DFT results

1. Ta2SiB (P63/mmc), on the lattice of Ta2GaB: DFT-HSE06 computed bandgap 0.00 eV
2. monoclinic lead titanium oxide (P2₁/m): DFT-PBEsol computed bandgap 2.97 eV
3. tetragonal LaRu₂GeAs (I4mm): DFT-HSE06 computed bandgap 0.00 eV
4. triclinic In₆N₂P₂SbAs (P1): DFT-HSE06 computed bandgap 0.00 eV
5. orthorhombic BeHg₂Te₃ (Cmc2₁): B1WC computed bandgap 1.23 eV
6. rhombohedral Hf₂C (R3̄m): HSEsol computed bandgap 0.00 eV
7. trigonal LaSc₂NC₂ (P3̄m1), same cell size and shape as LaSc₂NO₂: DFT-HSE06 computed bandgap 0.00 eV
8. hexagonal TiGaB (P6̄m2): HISS computed bandgap 0.00 eV
9. Sn2Cd2SSe3 (R3m): HSEsol computed bandgap 0.27 eV
10. cubic BaPdTe (F4̄3m), same cell size and shape as CaPdTe: DFT-HSE06 computed bandgap 1.44 eV
11. InAl3N4 (Pm), on the lattice of GaAl3N4: TASK computed bandgap 3.65 eV
12. Sn7Se5Te2 (R-3m), +6.75% shear strain between [11-20] and [0001]: optB86b-vdW computed bandgap 0.00 eV